{"formula": "copper germanide", "sg": "Pm-3m", "xc": "r²SCAN", "cell volume per atom [Å^3/atom]": 12.4}
{"formula": "MgAgZn", "sg": "Imma", "xc": "SCAN", "ΔH_f [eV per atom]": -0.22}
{"formula": "Fr2TlInCl6", "sg": "Fm-3m", "xc": "PBEsol+D3(BJ)-ATM+SOC", "elastic modulus C44 [GPa]": 4.12, "polycrystalline Poisson's ratio ν (Hill average)": 0.344, "aggregate compressional wave velocity V_P [km s⁻¹]": 2.678, "polycrystalline transverse sound velocity [km s⁻¹]": 1.304, "Θ_D (elastic) [K]": 137.6}
{"formula": "ordered Y3Al0.5Ga0.5Se2", "sg": "C2/m", "case": "biaxial ε_∥ = +0.5%, (001) plane", "xc": "GGA-PBEsol", "lowest q = 0 optical phonon frequency ν_opt (minus sign if imaginary) [cm-1]": 81.26}